DFT results

Crystal  Case  Theory  Remark  Result
amorphous SiO2 with one OH group to six Si (modelled as Si36O75H6)  one CO2 molecule, at one cell's bottleneck, centred 2.14 Å from the nearest atom of the undisturbed glass, closest contact O to H 1.83 Å, at the transition state  r²SCAN+rVV10  the glass is a bond-switching model; a lower path may be missing  rigid-host harmonic frequency ω of guest mode 7 (in descending order of frequency) 140 cm-1; rigid-host harmonic frequency ω of guest mode 8 (in descending order of frequency) 90 cm-1
amorphous HfSiO4  one Ar atom, at one cell's lowest site, centred 3.32 Å from the nearest atom of the undisturbed glass, closest contact Ar to O 3.37 Å, at rest  r²SCAN+rVV10  a learned potential made the glass  harmonic vibrational frequency of the guest's highest mode with the glass atoms frozen 60 cm-1; harmonic wavenumber ν̃ of the 2nd highest guest mode in a rigid glass matrix 60 cm-1; 3rd highest harmonic frequency of the guest (host atoms fixed) 30 cm-1
organosilica glass (SiCOH) with equimolar CH3 and Si (model composition Si22C22O33H66)  one HCl molecule, saddle point at one cell's diffusion bottleneck, centred 1.46 Å from the closest atom of the pristine glass, with a shortest contact of 2.29 Å (H–H)  r²SCAN+rVV10  the glass is a bond-switching model; the top is approximate, as no saddle converged  harmonic vibrational frequency of the guest's highest mode with the glass atoms frozen 2900 cm-1; harmonic wavenumber ν̃ of the 2nd highest guest mode in a rigid glass matrix 330 cm-1; 3rd highest harmonic frequency of the guest (host atoms fixed) 190 cm-1; rigid-host harmonic frequency ω of guest mode 4 (in descending order of frequency) 120 cm-1; rigid-host harmonic frequency ω of guest mode 5 (in descending order of frequency) 80 cm-1
amorphous phase of SiO2  one NH3 molecule, guest stationary in the most stable position of one cell, its centre 2.48 Å from the nearest atom of the empty glass, nearest guest–host pair N–Si at 2.03 Å  r²SCAN+rVV10  a learned potential made the glass  harmonic vibrational frequency of the guest's highest mode with the glass atoms frozen 3510 cm-1; harmonic wavenumber ν̃ of the 2nd highest guest mode in a rigid glass matrix 3500 cm-1; 3rd highest harmonic frequency of the guest (host atoms fixed) 3400 cm-1; rigid-host harmonic frequency ω of guest mode 4 (in descending order of frequency) 1630 cm-1; rigid-host harmonic frequency ω of guest mode 5 (in descending order of frequency) 1620 cm-1; rigid-host harmonic frequency ω of guest mode 6 (in descending order of frequency) 1300 cm-1
OSG network (SiCOH) of composition Si27C18O45H54 with 1.5 silicon atoms per CH3 group  one Ne atom, guest stationary in the most stable position of one cell, its centre 2.25 Å from the nearest atom of the empty glass, nearest guest–host pair Ne–H at 2.54 Å  r²SCAN+rVV10  the glass is a bond-switching model  harmonic vibrational frequency of the guest's highest mode with the glass atoms frozen 80 cm-1; harmonic wavenumber ν̃ of the 2nd highest guest mode in a rigid glass matrix 60 cm-1; 3rd highest harmonic frequency of the guest (host atoms fixed) 50 cm-1
hydrogen-containing amorphous carbon (36 at.% H, cell formula C96H54)  one CO2 molecule, guest stationary in the most stable position of one cell, its centre 2.69 Å from the nearest atom of the empty glass, nearest guest–host pair O–H at 2.46 Å  r²SCAN+rVV10  the glass is a bond-switching model; for the intact gas, which may also react with the glass  harmonic vibrational frequency of the guest's highest mode with the glass atoms frozen 2390 cm-1; harmonic wavenumber ν̃ of the 2nd highest guest mode in a rigid glass matrix 1350 cm-1; 3rd highest harmonic frequency of the guest (host atoms fixed) 630 cm-1; rigid-host harmonic frequency ω of guest mode 4 (in descending order of frequency) 610 cm-1; rigid-host harmonic frequency ω of guest mode 5 (in descending order of frequency) 130 cm-1; rigid-host harmonic frequency ω of guest mode 6 (in descending order of frequency) 100 cm-1
a-SiCN:H with 21 at.% H (modeled as Si46N32C26H28)  one Ar atom, transition state at the bottleneck of one simulation cell, in a ring of 6 Si, 3 C and 3 N atoms, centered 1.29 Å from the nearest atom of the unperturbed glass, shortest contact Ar–H 1.98 Å  r²SCAN+rVV10  the glass is a bond-switching model  harmonic vibrational frequency of the guest's highest mode with the glass atoms frozen 310 cm-1; harmonic wavenumber ν̃ of the 2nd highest guest mode in a rigid glass matrix 270 cm-1
borophosphosilicate glass with three B and two P to 14 Si (modelled as Si28B6P4O75)  one CH4 molecule, at one cell's bottleneck, in a ring of 5 Si, 1 B, 1 P and 7 O atoms, centred 1.93 Å from the nearest atom of the undisturbed glass, closest contact H to O 2.10 Å, at the transition state  r²SCAN+rVV10  the glass is a bond-switching model  rigid-host harmonic frequency ω of guest mode 13 (in descending order of frequency) 290 cm-1; rigid-host harmonic frequency ω of guest mode 14 (in descending order of frequency) 200 cm-1
Si30C10O55H30 supercell representing OSG (SiCOH) with 1 terminal methyl per 3 Si  one He atom, guest stationary in the most stable position of one cell, its centre 2.77 Å from the nearest atom of the empty glass, nearest guest–host pair He–H at 2.79 Å  r²SCAN+rVV10  the glass is a bond-switching model  harmonic vibrational frequency of the guest's highest mode with the glass atoms frozen 90 cm-1
bridged organosilica glass (SiCOH) with 25% CH2 and 75% O bridges (simulated as Si32C16O48H32)  one CH4 molecule, guest stationary in the most stable position of one cell, its centre 2.81 Å from the nearest atom of the empty glass, nearest guest–host pair H–H at 2.49 Å  r²SCAN+rVV10  the glass is a bond-switching model  rigid-host harmonic frequency ω of guest mode 7 (in descending order of frequency) 1320 cm-1; rigid-host harmonic frequency ω of guest mode 8 (in descending order of frequency) 1310 cm-1; rigid-host harmonic frequency ω of guest mode 9 (in descending order of frequency) 1310 cm-1; rigid-host harmonic frequency ω of guest mode 10 (in descending order of frequency) 210 cm-1; rigid-host harmonic frequency ω of guest mode 11 (in descending order of frequency) 160 cm-1; rigid-host harmonic frequency ω of guest mode 12 (in descending order of frequency) 110 cm-1
hydrogen-free silicon oxycarbide glass with 9 atomic percent carbon (simulated as Si42C10O64)  one Ar atom, transition state for passage through the bottleneck of one cell (ring of 6 Si, 1 C and 5 O), centred 1.79 Å from the nearest atom of the undeformed glass, tightest contact Ar to O at 2.44 Å  r²SCAN+rVV10  the glass is a bond-switching model  harmonic vibrational frequency of the guest's highest mode with the glass atoms frozen 300 cm-1; harmonic wavenumber ν̃ of the 2nd highest guest mode in a rigid glass matrix 280 cm-1
glassy phosphosilicate network of composition Si32P4O74 with 0.125 P atoms per Si  one H2O molecule, guest stationary in the most stable position of one cell, its centre 2.53 Å from the nearest atom of the empty glass, nearest guest–host pair H–O at 1.72 Å  r²SCAN+rVV10  the glass is a bond-switching model  harmonic vibrational frequency of the guest's highest mode with the glass atoms frozen 3840 cm-1; harmonic wavenumber ν̃ of the 2nd highest guest mode in a rigid glass matrix 3530 cm-1; 3rd highest harmonic frequency of the guest (host atoms fixed) 1630 cm-1; rigid-host harmonic frequency ω of guest mode 4 (in descending order of frequency) 630 cm-1; rigid-host harmonic frequency ω of guest mode 5 (in descending order of frequency) 470 cm-1; rigid-host harmonic frequency ω of guest mode 6 (in descending order of frequency) 270 cm-1
amorphous phase of Si4O5N2  one HF molecule, guest stationary in the most stable position of one cell, its centre 2.47 Å from the nearest atom of the empty glass, nearest guest–host pair H–O at 1.61 Å  r²SCAN+rVV10  a learned potential made the glass; for the intact gas, which may also react with the glass  harmonic vibrational frequency of the guest's highest mode with the glass atoms frozen 3430 cm-1; harmonic wavenumber ν̃ of the 2nd highest guest mode in a rigid glass matrix 820 cm-1; 3rd highest harmonic frequency of the guest (host atoms fixed) 660 cm-1; rigid-host harmonic frequency ω of guest mode 4 (in descending order of frequency) 240 cm-1; rigid-host harmonic frequency ω of guest mode 5 (in descending order of frequency) 100 cm-1; rigid-host harmonic frequency ω of guest mode 6 (in descending order of frequency) 60 cm-1
Si40O40N18C10H14 model of amorphous SiOCN with 11 at.% hydrogen  one H2O molecule, guest stationary in the most stable position of one cell, its centre 1.89 Å from the nearest atom of the empty glass, nearest guest–host pair O–H at 1.82 Å  r²SCAN+rVV10  the glass is a bond-switching model; for the intact gas, which may also react with the glass  rigid-host harmonic frequency ω of guest mode 7 (in descending order of frequency) 180 cm-1; rigid-host harmonic frequency ω of guest mode 8 (in descending order of frequency) 100 cm-1; rigid-host harmonic frequency ω of guest mode 9 (in descending order of frequency) 90 cm-1
a-SiN:H with 20 at.% H (Si44N62H26 model)  one CO2 molecule, guest stationary in the most stable position of one cell, its centre 2.26 Å from the nearest atom of the empty glass, nearest guest–host pair O–H at 2.23 Å  r²SCAN+rVV10  the glass is a bond-switching model; for the intact gas, which may also react with the glass  rigid-host harmonic frequency ω of guest mode 7 (in descending order of frequency) 70 cm-1; rigid-host harmonic frequency ω of guest mode 8 (in descending order of frequency) 60 cm-1; rigid-host harmonic frequency ω of guest mode 9 (in descending order of frequency) 40 cm-1
Si28B24N54C8H10 model of amorphous SiBCN with 8 at.% hydrogen  one CO2 molecule, guest stationary in the most stable position of one cell, its centre 2.62 Å from the nearest atom of the empty glass, nearest guest–host pair O–H at 2.07 Å  r²SCAN+rVV10  the glass is a bond-switching model; for the intact gas, which may also react with the glass  rigid-host harmonic frequency ω of guest mode 7 (in descending order of frequency) 120 cm-1; rigid-host harmonic frequency ω of guest mode 8 (in descending order of frequency) 100 cm-1; rigid-host harmonic frequency ω of guest mode 9 (in descending order of frequency) 80 cm-1
amorphous SiC:H dielectric whose H atomic fraction is 42% (represented by Si40C44H60)  one CH4 molecule, at one cell's bottleneck, in a ring of 9 Si and 9 C atoms, centred 1.53 Å from the nearest atom of the undisturbed glass, closest contact H to H 1.67 Å, at the transition state  r²SCAN+rVV10  the glass is a bond-switching model  rigid-host harmonic frequency ω of guest mode 13 (in descending order of frequency) 290 cm-1; rigid-host harmonic frequency ω of guest mode 14 (in descending order of frequency) 220 cm-1
fluorosilicate glass (SiOF) with 7% F (modelled as Si36F8O68)  one triplet O2 molecule, at one cell's lowest site, centred 3.02 Å from the nearest atom of the undisturbed glass, closest contact O to F 2.91 Å, at rest  r²SCAN+rVV10  the glass is a bond-switching model; the search can miss sites where the gas takes an electron or reacts  harmonic vibrational frequency of the guest's highest mode with the glass atoms frozen 1630 cm-1; harmonic wavenumber ν̃ of the 2nd highest guest mode in a rigid glass matrix 90 cm-1; 3rd highest harmonic frequency of the guest (host atoms fixed) 70 cm-1; rigid-host harmonic frequency ω of guest mode 4 (in descending order of frequency) 60 cm-1; rigid-host harmonic frequency ω of guest mode 5 (in descending order of frequency) 50 cm-1; rigid-host harmonic frequency ω of guest mode 6 (in descending order of frequency) 30 cm-1
a-SiCN:H with 39 at.% H (modeled as Si36N22C28H54)  one CO2 molecule, guest stationary in the most stable position of one cell, its centre 2.77 Å from the nearest atom of the empty glass, nearest guest–host pair O–H at 2.52 Å  r²SCAN+rVV10  the glass is a bond-switching model; for the intact gas, which may also react with the glass  harmonic vibrational frequency of the guest's highest mode with the glass atoms frozen 2400 cm-1; harmonic wavenumber ν̃ of the 2nd highest guest mode in a rigid glass matrix 1350 cm-1; 3rd highest harmonic frequency of the guest (host atoms fixed) 640 cm-1; rigid-host harmonic frequency ω of guest mode 4 (in descending order of frequency) 630 cm-1; rigid-host harmonic frequency ω of guest mode 5 (in descending order of frequency) 100 cm-1; rigid-host harmonic frequency ω of guest mode 6 (in descending order of frequency) 80 cm-1